Relaxed structures from a DFT study of Al(C2H5)3 adsorbed on Al-terminated Al3Ti(110) precovered with 5.0 C2H5 per nm²

They can include metastable forms and reference structures, such as a clean host or a free molecule. Learned potentials proposed many of the starting structures, and made any amorphous part.

A slab (Al67C20H50Ti18), relaxed in rev-vdW-DF2 with the first 48 atoms held:
155
Lattice="10.842 0 0 -2.7105 12.9145 0 0 0 30" pbc="T T F"
Al 1.355 2.152 6
Al 4.066 2.152 6
Al 6.776 2.152 6
Al 9.487 2.152 6
Al -1.355 6.457 6
Al 1.355 6.457 6
Al 4.066 6.457 6
Al 6.776 6.457 6
Al -1.355 10.762 6
Al 1.355 10.762 6
Al 4.066 10.762 6
Al 6.776 10.762 6
Al 0 0 7.355
Ti 2.711 0 7.355
Al 5.421 0 7.355
Ti 8.132 0 7.355
Ti 0 4.305 7.355
Al 2.71 4.305 7.355
Ti 5.421 4.305 7.355
Al 8.132 4.305 7.355
Al 0 8.61 7.355
Ti 2.711 8.61 7.355
Al 5.421 8.61 7.355
Ti 8.131 8.61 7.355
Al 1.355 2.152 8.71
Al 4.066 2.152 8.71
Al 6.776 2.152 8.71
Al 9.487 2.152 8.71
Al -1.355 6.457 8.71
Al 1.355 6.457 8.71
Al 4.066 6.457 8.71
Al 6.776 6.457 8.71
Al -1.355 10.762 8.71
Al 1.355 10.762 8.71
Al 4.066 10.762 8.71
Al 6.776 10.762 8.71
Ti 0 0 10.066
Al 2.711 0 10.066
Ti 5.421 0 10.066
Al 8.132 0 10.066
Al 0 4.305 10.066
Ti 2.71 4.305 10.066
Al 5.421 4.305 10.066
Ti 8.132 4.305 10.066
Ti 0 8.61 10.066
Al 2.711 8.61 10.066
Ti 5.421 8.61 10.066
Al 8.131 8.61 10.066
Al 1.365 2.152 11.327
Al 6.782 2.152 11.318
Al 1.378 6.456 11.331
Al 6.797 6.457 11.325
Al -1.369 10.759 11.286
Al 4.041 10.778 11.449
Al 4.079 2.145 11.482
Al 9.494 2.156 11.473
Al -1.334 6.449 11.476
Al 4.097 6.472 11.493
Al 1.317 10.744 11.462
Al 6.771 10.77 11.468
Ti 2.669 0.001 12.737
Ti 8.107 0.018 12.729
Ti 0.061 4.298 12.742
Ti 5.482 4.304 12.732
Ti 8.135 8.603 12.733
Ti 2.698 8.61 12.751
Al 10.797 0.038 12.94
Al -0.012 8.565 12.93
Al 2.784 4.312 12.971
Al 8.198 4.304 12.983
Al 2.663 12.859 12.989
Al 5.409 8.69 13.051
Al 6.783 2.131 13.9
Al 1.374 2.155 13.926
Al 1.388 6.475 13.931
Al 6.796 6.485 13.916
Al -1.382 10.754 13.85
Al 4.074 2.151 14.327
Al 9.499 2.154 14.336
Al -1.328 6.418 14.333
Al 4.09 6.442 14.347
Al 1.291 10.693 14.275
Al 4.043 10.777 14.268
Al 6.8 10.843 14.288
H -0.223 9.634 16.072
C 0.63 10.331 16.178
C 3.852 11.31 16.23
C 4.088 2.385 16.336
H 8.499 9.077 16.347
C 7.311 10.918 16.259
H 8.163 11.619 16.342
H 2.877 11.819 16.315
C 9.514 2.012 16.353
H 6.021 3.433 16.399
C -1.28 6.251 16.353
C 4.13 6.329 16.37
H 4.602 12.098 16.418
H 3.412 3.24 16.52
H -0.485 12.195 16.523
H 9.102 1.013 16.581
H 7.878 4.874 16.609
H -0.496 5.51 16.587
H 4.769 5.466 16.625
H 0.766 1.463 16.714
H 8.775 2.743 16.731
H 2.213 5.323 16.73
H 4.672 7.226 16.722
H 1.412 9.738 16.678
H 3.612 1.509 16.805
H 7.442 6.581 16.827
H -0.925 7.215 16.759
H 6.822 8.862 16.84
H 6.489 11.4 16.814
C 5.459 2.655 16.947
H 0.442 3.205 16.859
H 2.134 7.091 16.87
C 7.668 9.567 16.881
H 6.09 1.751 16.977
C 8.24 5.838 17.004
H 3.359 9.303 16.976
C 0.229 11.529 17.041
C 0.019 2.205 17.053
C 2.773 6.213 17.069
H 5.001 9.824 17.349
C 3.966 10.179 17.254
H 1.1 12.147 17.306
H 7.965 9.662 17.94
H 5.384 3.063 17.98
H -0.242 11.214 17.988
H -0.06 2.089 18.148
H 8.332 5.725 18.099
H 2.875 6.129 18.165
H 3.637 10.502 18.257
H 7.973 0.889 18.624
H 2.636 0.834 18.944
H 2.894 12.82 18.853
H 5.643 5.231 19.062
H 5.303 12.163 19.293
C 7.66 0.276 19.484
H 3.152 3.259 19.494
C 6.141 0.352 19.713
H 7.518 3.59 19.666
C 2.559 1.218 19.973
Al 5.41 2.168 20.006
C 5.996 5.094 20.098
H 1.493 1.435 20.155
C 3.456 2.448 20.184
C 6.625 3.706 20.309
H 6.702 5.916 20.304
H 8.219 0.652 20.356
H 2.838 0.388 20.642
H 3.146 12.626 20.57
H 5.122 5.247 20.752
H 3.279 2.872 21.192
H 7.017 3.631 21.342

A slab (Al67C20H50Ti18), relaxed in rev-vdW-DF2 with the first 48 atoms held:
155
Lattice="10.842 0 0 -2.7105 12.9145 0 0 0 30" pbc="T T F"
Al 1.355 2.152 6
Al 4.066 2.152 6
Al 6.776 2.152 6
Al 9.487 2.152 6
Al -1.355 6.457 6
Al 1.355 6.457 6
Al 4.066 6.457 6
Al 6.776 6.457 6
Al -1.355 10.762 6
Al 1.355 10.762 6
Al 4.066 10.762 6
Al 6.776 10.762 6
Al 0 0 7.355
Ti 2.711 0 7.355
Al 5.421 0 7.355
Ti 8.132 0 7.355
Ti 0 4.305 7.355
Al 2.71 4.305 7.355
Ti 5.421 4.305 7.355
Al 8.132 4.305 7.355
Al 0 8.61 7.355
Ti 2.711 8.61 7.355
Al 5.421 8.61 7.355
Ti 8.131 8.61 7.355
Al 1.355 2.152 8.71
Al 4.066 2.152 8.71
Al 6.776 2.152 8.71
Al 9.487 2.152 8.71
Al -1.355 6.457 8.71
Al 1.355 6.457 8.71
Al 4.066 6.457 8.71
Al 6.776 6.457 8.71
Al -1.355 10.762 8.71
Al 1.355 10.762 8.71
Al 4.066 10.762 8.71
Al 6.776 10.762 8.71
Ti 0 0 10.066
Al 2.711 0 10.066
Ti 5.421 0 10.066
Al 8.132 0 10.066
Al 0 4.305 10.066
Ti 2.71 4.305 10.066
Al 5.421 4.305 10.066
Ti 8.132 4.305 10.066
Ti 0 8.61 10.066
Al 2.711 8.61 10.066
Ti 5.421 8.61 10.066
Al 8.131 8.61 10.066
Al 6.778 6.456 11.293
Al 6.785 10.777 11.349
Al 1.37 2.162 11.351
Al 4.081 2.156 11.422
Al 6.769 2.155 11.381
Al 1.36 6.436 11.438
Al 9.476 6.442 11.447
Al -1.377 10.771 11.374
Al 9.485 2.16 11.454
Al 4.084 6.483 11.451
Al 1.33 10.731 11.465
Al 4.064 10.771 11.459
Ti 8.138 0.022 12.747
Ti 0.019 4.283 12.735
Ti 8.112 8.588 12.69
Ti 2.704 0.015 12.758
Ti 5.443 4.324 12.76
Ti 2.706 8.613 12.766
Al -0.009 0.12 12.893
Al 8.155 4.261 12.936
Al 2.74 4.38 12.925
Al 5.417 8.684 12.936
Al -0.024 8.564 12.976
Al 2.709 12.79 13.024
Al 6.774 6.466 13.867
Al 6.74 2.104 14.018
Al 1.398 2.187 13.982
Al -1.384 10.835 14.007
Al 6.838 10.858 13.984
Al 4.064 2.139 14.09
Al 1.337 6.461 14.234
Al 9.434 6.463 14.242
Al 4.118 6.554 14.233
Al 1.3 10.729 14.299
Al 4.165 10.793 14.335
Al 9.515 2.25 14.357
C 8.285 10.851 15.777
H 0.787 4.651 15.886
H 2.496 4.978 15.934
H 0.025 9.268 15.922
C 1.513 5.471 16.032
H 5.853 8.572 16.012
H 7.324 10.343 16.02
C 0.924 9.875 16.134
H 7.998 5.651 16.214
C 8.982 6.152 16.201
C 4.21 7.142 16.173
H -1.852 10.098 16.179
H 7.628 12.885 16.166
H 3.394 7.868 16.304
H 1.716 9.122 16.289
C 9.172 2.278 16.355
C 4.017 10.789 16.359
H -1.483 12.646 16.386
H 8.362 3.022 16.473
H 5.586 4.971 16.513
H 3.208 11.528 16.49
C -2.465 12.172 16.534
H 8.699 1.307 16.575
H 9.682 5.391 16.577
H 6.327 6.978 16.633
C 5.525 7.732 16.647
H 2.82 1.183 16.655
H 2.436 2.914 16.707
H 3.594 9.825 16.672
H 3.948 6.269 16.785
H 8.23 8.128 16.756
H 5.705 12.069 16.946
H 6.825 0.598 17.004
Al 5.062 2.491 16.981
C 3.088 2.138 17.136
C 8.949 7.377 17.116
H 0.311 1.898 17.211
H -0.912 7.871 17.179
H 0.139 11.624 17.224
H -0.189 3.587 17.304
C 5.174 11.167 17.281
C 10.284 2.554 17.365
H 6.901 4.193 17.381
C 5.801 4.29 17.352
C 1.365 6.063 17.437
H 5.91 10.356 17.371
C 0.719 10.707 17.403
H 1.887 7.021 17.562
H 8.219 12.039 17.618
C 6.112 0.993 17.74
H 0.316 6.23 17.706
H 5.463 8.109 17.684
H 1.679 11.018 17.837
H 5.423 0.158 17.96
H 8.649 7.111 18.145
H 1.779 5.37 18.191
H 0.186 10.13 18.18
H 4.812 11.373 18.303
H 9.934 2.397 18.401
C 2.862 2.03 18.662
C 5.32 4.894 18.684
H 4.23 5.057 18.695
H 7.514 2.279 18.844
H 1.82 1.752 18.899
H 5.792 5.87 18.896
C 6.865 1.406 19.016
H 3.508 1.262 19.118
H 3.065 2.981 19.178
H 7.51 0.597 19.403
H 5.554 4.236 19.536
H 6.171 1.679 19.828

A slab (Al67C20H50Ti18), relaxed in rev-vdW-DF2 with the first 48 atoms held:
155
Lattice="10.842 0 0 -2.7105 12.9145 0 0 0 30" pbc="T T F"
Al 1.355 2.152 6
Al 4.066 2.152 6
Al 6.776 2.152 6
Al 9.487 2.152 6
Al -1.355 6.457 6
Al 1.355 6.457 6
Al 4.066 6.457 6
Al 6.776 6.457 6
Al -1.355 10.762 6
Al 1.355 10.762 6
Al 4.066 10.762 6
Al 6.776 10.762 6
Al 0 0 7.355
Ti 2.711 0 7.355
Al 5.421 0 7.355
Ti 8.132 0 7.355
Ti 0 4.305 7.355
Al 2.71 4.305 7.355
Ti 5.421 4.305 7.355
Al 8.132 4.305 7.355
Al 0 8.61 7.355
Ti 2.711 8.61 7.355
Al 5.421 8.61 7.355
Ti 8.131 8.61 7.355
Al 1.355 2.152 8.71
Al 4.066 2.152 8.71
Al 6.776 2.152 8.71
Al 9.487 2.152 8.71
Al -1.355 6.457 8.71
Al 1.355 6.457 8.71
Al 4.066 6.457 8.71
Al 6.776 6.457 8.71
Al -1.355 10.762 8.71
Al 1.355 10.762 8.71
Al 4.066 10.762 8.71
Al 6.776 10.762 8.71
Ti 0 0 10.066
Al 2.711 0 10.066
Ti 5.421 0 10.066
Al 8.132 0 10.066
Al 0 4.305 10.066
Ti 2.71 4.305 10.066
Al 5.421 4.305 10.066
Ti 8.132 4.305 10.066
Ti 0 8.61 10.066
Al 2.711 8.61 10.066
Ti 5.421 8.61 10.066
Al 8.131 8.61 10.066
Al 1.365 2.152 11.323
Al 6.781 2.152 11.327
Al 1.378 6.456 11.331
Al 6.797 6.457 11.323
Al -1.37 10.759 11.281
Al 4.078 2.143 11.49
Al 9.495 2.16 11.473
Al -1.335 6.45 11.474
Al 4.097 6.471 11.493
Al 1.318 10.743 11.455
Al 4.042 10.78 11.45
Al 6.772 10.773 11.468
Ti 8.107 0.024 12.732
Ti 0.061 4.302 12.74
Ti 5.481 4.303 12.737
Ti 2.698 8.607 12.747
Ti 8.134 8.605 12.732
Ti -0.041 12.912 12.735
Al 10.797 0.04 12.939
Al -0.012 8.563 12.927
Al 2.783 4.316 12.974
Al 8.198 4.301 12.984
Al 2.665 12.87 12.993
Al 5.407 8.692 13.053
Al -1.382 10.755 13.837
Al 6.783 2.136 13.923
Al 1.379 2.157 13.917
Al 1.385 6.475 13.934
Al 6.793 6.485 13.913
Al 1.299 10.704 14.247
Al 9.494 2.137 14.345
Al -1.328 6.413 14.335
Al 4.089 6.446 14.347
Al 4.043 10.783 14.272
Al 6.796 10.84 14.284
Al 4.081 2.184 14.353
H -0.083 9.526 16.049
C 0.696 10.303 16.152
C 7.352 10.973 16.239
H 8.647 9.201 16.28
C 3.904 11.268 16.253
H 8.143 11.747 16.262
C 9.595 2.125 16.366
C 4.066 2.273 16.376
C 4.1 6.316 16.369
C 9.509 6.298 16.359
H 2.92 11.742 16.407
H -0.567 12.089 16.431
H 4.642 12.071 16.42
H 3.486 3.182 16.623
H 0.475 3.458 16.629
H 7.811 4.937 16.623
H 4.687 5.417 16.625
H -0.562 5.558 16.637
H 9.265 1.124 16.7
H 3.467 1.421 16.741
H 0.888 1.732 16.686
H 8.826 2.834 16.722
H 6.028 3.176 16.744
H 2.14 5.396 16.711
H 7.378 6.653 16.75
H 4.683 7.18 16.734
H -0.981 7.269 16.749
H 1.527 9.807 16.677
H 6.025 1.401 16.849
H 2.127 7.168 16.822
H 6.521 11.399 16.823
C 7.852 9.677 16.878
C 0.116 2.473 16.97
C 8.166 5.916 16.986
C 2.728 6.269 17.046
H 7.047 8.929 16.961
C 0.175 11.478 16.973
C 5.431 2.306 17.068
H 3.394 9.295 17.067
H 5.113 9.671 17.134
C 4.112 10.112 17.233
H 0.983 12.153 17.288
H 8.252 9.836 17.895
H -0.33 11.101 17.89
H 0.095 2.491 18.073
H 8.222 5.854 18.087
H 2.804 6.199 18.145
H 5.338 2.367 18.166
H 4.003 10.438 18.282
H -2.68 12.812 18.449
H -0.051 8.924 18.694
H 2.303 12.027 19.145
H 3.266 0.983 19.257
H 6.954 10.823 19.536
C -2.651 12.643 19.543
H 1.312 9.556 19.628
H 6.01 12.318 19.646
C 0.312 9.102 19.719
H 0.01 0.746 19.974
C 6.951 11.838 19.965
Al -0.863 11.893 19.961
C 3.371 0.241 20.072
C 2.082 12.57 20.077
H 5.571 0.429 20.187
H 0.447 8.112 20.185
C -0.658 9.995 20.516
H -1.653 9.517 20.553
H 2.222 11.852 20.901
H 3.216 0.835 20.996
H 6.896 11.717 21.058
H -0.321 10.032 21.572

A slab (Al67C20H50Ti18), relaxed in rev-vdW-DF2 with the first 48 atoms held:
155
Lattice="10.842 0 0 -2.7105 12.9145 0 0 0 30" pbc="T T F"
Al 1.355 2.152 6
Al 4.066 2.152 6
Al 6.776 2.152 6
Al 9.487 2.152 6
Al -1.355 6.457 6
Al 1.355 6.457 6
Al 4.066 6.457 6
Al 6.776 6.457 6
Al -1.355 10.762 6
Al 1.355 10.762 6
Al 4.066 10.762 6
Al 6.776 10.762 6
Al 0 0 7.355
Ti 2.711 0 7.355
Al 5.421 0 7.355
Ti 8.132 0 7.355
Ti 0 4.305 7.355
Al 2.71 4.305 7.355
Ti 5.421 4.305 7.355
Al 8.132 4.305 7.355
Al 0 8.61 7.355
Ti 2.711 8.61 7.355
Al 5.421 8.61 7.355
Ti 8.131 8.61 7.355
Al 1.355 2.152 8.71
Al 4.066 2.152 8.71
Al 6.776 2.152 8.71
Al 9.487 2.152 8.71
Al -1.355 6.457 8.71
Al 1.355 6.457 8.71
Al 4.066 6.457 8.71
Al 6.776 6.457 8.71
Al -1.355 10.762 8.71
Al 1.355 10.762 8.71
Al 4.066 10.762 8.71
Al 6.776 10.762 8.71
Ti 0 0 10.066
Al 2.711 0 10.066
Ti 5.421 0 10.066
Al 8.132 0 10.066
Al 0 4.305 10.066
Ti 2.71 4.305 10.066
Al 5.421 4.305 10.066
Ti 8.132 4.305 10.066
Ti 0 8.61 10.066
Al 2.711 8.61 10.066
Ti 5.421 8.61 10.066
Al 8.131 8.61 10.066
Al 6.778 6.456 11.293
Al 6.785 10.777 11.349
Al 1.37 2.161 11.351
Al 4.081 2.156 11.421
Al 6.769 2.155 11.381
Al 1.36 6.436 11.438
Al 9.476 6.442 11.447
Al -1.377 10.771 11.374
Al 9.485 2.16 11.454
Al 4.084 6.483 11.451
Al 1.33 10.731 11.465
Al 4.064 10.771 11.459
Ti 8.138 0.021 12.748
Ti 0.019 4.283 12.735
Ti 8.112 8.588 12.69
Ti 2.704 0.015 12.758
Ti 5.444 4.324 12.759
Ti 2.706 8.612 12.766
Al -0.009 0.119 12.893
Al 8.155 4.26 12.936
Al 2.74 4.38 12.924
Al 5.417 8.683 12.935
Al -0.024 8.564 12.976
Al 2.709 12.789 13.026
Al 6.774 6.466 13.867
Al 6.74 2.103 14.019
Al 1.397 2.187 13.981
Al -1.384 10.834 14.007
Al 6.838 10.857 13.984
Al 4.064 2.139 14.089
Al 1.338 6.461 14.234
Al 9.434 6.463 14.242
Al 4.118 6.554 14.232
Al 1.3 10.728 14.3
Al 4.165 10.791 14.336
Al 9.516 2.249 14.357
C 8.285 10.848 15.776
H 0.786 4.649 15.883
H 2.496 4.974 15.932
H 0.026 9.264 15.921
C 1.513 5.468 16.031
H 5.855 8.565 16.013
H 7.324 10.339 16.02
C 0.925 9.871 16.133
H 8 5.648 16.215
C 8.985 6.151 16.201
C 4.213 7.134 16.174
H -1.851 10.094 16.177
H 7.627 12.881 16.169
H 3.396 7.859 16.309
H 1.717 9.119 16.287
C 9.176 2.276 16.355
C 4.019 10.778 16.36
H -1.485 12.642 16.388
H 8.367 3.019 16.476
H 5.592 4.967 16.512
H 3.208 11.514 16.494
C -2.465 12.168 16.536
H 2.824 1.176 16.639
H 8.703 1.304 16.575
H 9.686 5.389 16.576
H 6.331 6.97 16.631
C 5.529 7.724 16.648
H 2.44 2.907 16.701
H 3.6 9.811 16.668
H 3.953 6.26 16.784
H 8.231 8.125 16.759
H 6.831 0.589 16.987
Al 5.069 2.485 16.966
H 5.704 12.06 16.952
C 3.094 2.129 17.124
C 8.95 7.375 17.117
H 0.316 1.896 17.208
H -0.911 7.87 17.181
H 0.137 11.617 17.226
H -0.185 3.584 17.305
C 5.805 4.283 17.349
C 5.175 11.155 17.283
C 10.29 2.55 17.364
H 6.905 4.187 17.381
C 1.366 6.057 17.437
H 5.913 10.346 17.372
C 0.719 10.701 17.404
H 1.897 7.01 17.566
H 8.218 12.034 17.619
C 6.116 0.984 17.722
H 0.319 6.232 17.704
H 5.468 8.099 17.685
H 1.679 11.014 17.837
H 5.425 0.15 17.938
H 8.651 7.107 18.147
H 1.773 5.357 18.19
H 0.188 10.122 18.18
H 4.811 11.357 18.306
H 9.941 2.391 18.4
C 2.873 2.012 18.65
C 5.32 4.882 18.682
H 4.23 5.043 18.691
H 7.516 2.266 18.834
H 1.832 1.735 18.889
H 5.79 5.857 18.898
C 6.865 1.393 19.001
H 3.52 1.241 19.099
H 3.079 2.96 19.171
H 7.509 0.583 19.388
H 5.554 4.221 19.532
H 6.169 1.664 19.811

A slab (Al67C20H50Ti18), relaxed in rev-vdW-DF2 with the first 48 atoms held:
155
Lattice="10.842 0 0 -2.7105 12.9145 0 0 0 30" pbc="T T F"
Al 1.355 2.152 6
Al 4.066 2.152 6
Al 6.776 2.152 6
Al 9.487 2.152 6
Al -1.355 6.457 6
Al 1.355 6.457 6
Al 4.066 6.457 6
Al 6.776 6.457 6
Al -1.355 10.762 6
Al 1.355 10.762 6
Al 4.066 10.762 6
Al 6.776 10.762 6
Al 0 0 7.355
Ti 2.711 0 7.355
Al 5.421 0 7.355
Ti 8.132 0 7.355
Ti 0 4.305 7.355
Al 2.71 4.305 7.355
Ti 5.421 4.305 7.355
Al 8.132 4.305 7.355
Al 0 8.61 7.355
Ti 2.711 8.61 7.355
Al 5.421 8.61 7.355
Ti 8.131 8.61 7.355
Al 1.355 2.152 8.71
Al 4.066 2.152 8.71
Al 6.776 2.152 8.71
Al 9.487 2.152 8.71
Al -1.355 6.457 8.71
Al 1.355 6.457 8.71
Al 4.066 6.457 8.71
Al 6.776 6.457 8.71
Al -1.355 10.762 8.71
Al 1.355 10.762 8.71
Al 4.066 10.762 8.71
Al 6.776 10.762 8.71
Ti 0 0 10.066
Al 2.711 0 10.066
Ti 5.421 0 10.066
Al 8.132 0 10.066
Al 0 4.305 10.066
Ti 2.71 4.305 10.066
Al 5.421 4.305 10.066
Ti 8.132 4.305 10.066
Ti 0 8.61 10.066
Al 2.711 8.61 10.066
Ti 5.421 8.61 10.066
Al 8.131 8.61 10.066
Al 1.365 2.152 11.326
Al 6.781 2.152 11.321
Al 1.38 6.456 11.333
Al 6.798 6.457 11.321
Al -1.369 10.759 11.286
Al 4.041 10.777 11.446
Al 4.079 2.142 11.487
Al 9.493 2.158 11.47
Al -1.334 6.451 11.473
Al 4.097 6.47 11.493
Al 1.318 10.744 11.464
Al 6.771 10.772 11.469
Ti 2.668 0 12.736
Ti 8.105 0.024 12.731
Ti 0.061 4.302 12.74
Ti 5.482 4.303 12.734
Ti 8.135 8.606 12.733
Ti 2.698 8.605 12.75
Al 10.797 0.039 12.943
Al -0.012 8.566 12.93
Al 2.783 4.316 12.97
Al 8.197 4.305 12.976
Al 2.662 12.87 12.991
Al 5.406 8.695 13.056
Al -1.382 10.757 13.848
Al 6.782 2.141 13.91
Al 1.378 2.16 13.923
Al 1.387 6.479 13.937
Al 6.794 6.49 13.909
Al 9.496 2.148 14.329
Al 4.078 2.176 14.347
Al -1.327 6.411 14.326
Al 4.09 6.444 14.346
Al 1.29 10.7 14.274
Al 4.044 10.8 14.255
Al 6.799 10.843 14.294
H -0.158 9.563 16.072
C 0.649 10.31 16.178
C 9.517 2.081 16.35
C 9.493 6.242 16.346
H 8.626 9.194 16.336
C 7.308 10.95 16.265
C 3.866 11.154 16.254
H 8.094 11.725 16.331
C 4.122 2.223 16.37
C 4.13 6.184 16.357
H 2.885 11.625 16.426
H 4.74 5.282 16.539
H 4.613 11.921 16.521
H -0.587 12.102 16.492
H 9.063 1.113 16.629
H 7.757 4.92 16.565
H 2.187 5.205 16.628
H -0.602 5.471 16.607
H 6.041 1.221 16.731
H 3.482 1.404 16.735
H 0.742 1.455 16.731
H 8.814 2.862 16.693
H 6.146 2.998 16.714
H 3.616 3.162 16.659
H 7.367 6.645 16.715
H 1.462 9.775 16.693
H 0.504 3.217 16.754
H 4.698 7.03 16.783
H -0.972 7.193 16.765
H 3.372 9.077 16.756
H 6.454 11.357 16.828
C 8.134 5.884 16.95
H 2.149 6.959 16.904
H 6.994 8.883 16.916
C 7.79 9.643 16.897
C 5.508 2.147 17.015
C 0.037 2.254 17.024
C 2.765 6.052 17.038
C 0.174 11.498 17.016
H 5.053 9.507 17.06
C 4.025 9.893 17.105
H 1.003 12.18 17.258
H 8.13 9.788 17.938
H 8.172 5.801 18.049
H -0.267 11.173 17.975
H -0.031 2.225 18.126
H 5.45 2.165 18.117
H 2.855 5.881 18.125
H 3.784 10.073 18.167
H 9.536 0.06 18.662
H 2.704 12.272 18.9
H 8.592 3.439 18.985
H 6.172 4.078 19.444
H 5.605 10.945 19.516
C 9.237 0.01 19.726
Al 7.732 1.265 20.029
C 8.121 3.205 19.958
C 2.7 12.254 20.001
H 7.289 10.883 20.057
C 6.351 11.456 20.143
C 6.947 4.162 20.223
H 7.26 5.219 20.249
H 10.1 0.451 20.263
H 3.322 11.401 20.309
H 1.666 12.032 20.314
H 5.213 1.475 20.392
C 5.932 0.66 20.593
H 8.926 3.389 20.697
H 6.455 3.95 21.185
H 6.011 11.359 21.186
H 5.951 0.582 21.699

A slab (Al67C20H50Ti18), relaxed in rev-vdW-DF2 with the first 48 atoms held:
155
Lattice="10.842 0 0 -2.7105 12.9145 0 0 0 32.5" pbc="T T F"
Al 1.355 2.152 6
Al 4.066 2.152 6
Al 6.776 2.152 6
Al 9.487 2.152 6
Al -1.355 6.457 6
Al 1.355 6.457 6
Al 4.066 6.457 6
Al 6.776 6.457 6
Al -1.355 10.762 6
Al 1.355 10.762 6
Al 4.066 10.762 6
Al 6.776 10.762 6
Al 0 0 7.355
Ti 2.711 0 7.355
Al 5.421 0 7.355
Ti 8.132 0 7.355
Ti 0 4.305 7.355
Al 2.71 4.305 7.355
Ti 5.421 4.305 7.355
Al 8.132 4.305 7.355
Al 0 8.61 7.355
Ti 2.711 8.61 7.355
Al 5.421 8.61 7.355
Ti 8.131 8.61 7.355
Al 1.355 2.152 8.71
Al 4.066 2.152 8.71
Al 6.776 2.152 8.71
Al 9.487 2.152 8.71
Al -1.355 6.457 8.71
Al 1.355 6.457 8.71
Al 4.066 6.457 8.71
Al 6.776 6.457 8.71
Al -1.355 10.762 8.71
Al 1.355 10.762 8.71
Al 4.066 10.762 8.71
Al 6.776 10.762 8.71
Ti 0 0 10.066
Al 2.711 0 10.066
Ti 5.421 0 10.066
Al 8.132 0 10.066
Al 0 4.305 10.066
Ti 2.71 4.305 10.066
Al 5.421 4.305 10.066
Ti 8.132 4.305 10.066
Ti 0 8.61 10.066
Al 2.711 8.61 10.066
Ti 5.421 8.61 10.066
Al 8.131 8.61 10.066
Al 6.782 6.454 11.294
Al 1.373 2.163 11.364
Al 4.076 2.152 11.404
Al 6.774 2.155 11.358
Al 1.361 6.434 11.436
Al 9.478 6.442 11.448
Al -1.376 10.771 11.37
Al 6.786 10.781 11.357
Al 9.488 2.163 11.454
Al 4.088 6.479 11.463
Al 1.326 10.727 11.468
Al 4.062 10.771 11.463
Ti 8.14 0.029 12.744
Ti 0.019 4.28 12.731
Ti 5.446 4.308 12.747
Ti 8.109 8.585 12.697
Ti 2.703 0.013 12.767
Ti 2.703 8.604 12.777
Al -0.008 0.132 12.904
Al 8.156 4.271 12.921
Al 2.742 4.391 12.914
Al -0.027 8.548 12.981
Al 5.407 8.688 12.983
Al 2.709 12.794 13.014
Al 6.757 6.465 13.866
Al 6.749 2.117 13.976
Al 1.405 2.199 14.007
Al -1.395 10.825 14.002
Al 6.833 10.856 13.997
Al 4.072 2.168 14.054
Al 1.346 6.44 14.242
Al 9.425 6.441 14.255
Al 4.109 6.567 14.294
Al 1.289 10.73 14.289
Al 9.512 2.282 14.38
Al 4.169 10.818 14.35
C 8.258 10.859 15.782
H 0.728 4.658 15.927
H 0.09 9.186 15.901
H 2.448 4.918 15.967
C 1.485 5.451 16.049
C 0.959 9.836 16.115
H 7.307 10.349 16.059
H 8.011 5.616 16.246
C 8.997 6.12 16.221
H 5.729 8.555 16.187
H 1.798 9.129 16.242
H -1.861 10.108 16.16
H 7.629 12.899 16.183
C 4.283 6.917 16.291
C 9.186 2.317 16.389
C 3.958 10.965 16.367
H 3.15 11.716 16.438
H -1.479 12.645 16.356
C -2.461 12.181 16.533
H 8.673 1.366 16.611
H 8.422 3.101 16.553
H 9.707 5.36 16.578
H 6.436 6.982 16.607
H 3.399 7.505 16.58
C 5.551 7.621 16.748
H 3.533 10.021 16.738
H 4.194 5.941 16.797
H 8.292 8.111 16.791
H 5.643 12.275 16.873
H 0.448 2.017 17.004
C 8.997 7.342 17.14
H -0.853 7.808 17.198
C -0.472 2.524 17.344
H -0.038 11.412 17.277
C 5.111 11.399 17.269
C 1.359 6.128 17.427
H 1.371 7.229 17.383
C 0.719 10.626 17.403
H 5.846 10.593 17.413
H -0.22 3.589 17.451
H 8.249 12.054 17.621
H 5.518 7.885 17.821
H 1.634 11.117 17.759
H 0.421 5.843 17.93
H 2.188 5.834 18.09
H 8.698 7.079 18.171
H 0.369 9.964 18.217
H 4.748 11.67 18.276
H 10.148 2.142 18.357
H 4.218 4.992 19.835
H 5.521 6.191 19.866
H 3.84 6.692 20.127
H 2.085 3.795 20.263
C 4.573 5.899 20.348
H 0.336 3.711 20.499
C 1.297 3.79 21.032
H 1.201 5.94 21.315
H 1.416 2.859 21.61
C 1.365 5.04 21.938
C 4.726 5.669 21.862
H 5.482 4.882 22.046
H 5.167 6.568 22.336
H 0.53 5.019 22.658
Al 3.094 5.218 22.884
C 3.225 4.871 24.824
H 2.825 3.855 25.006
H 5.346 4.328 24.99
H 2.506 5.535 25.34
H 5.02 6.027 25.337
C 4.619 5.009 25.457
H 4.616 4.788 26.537
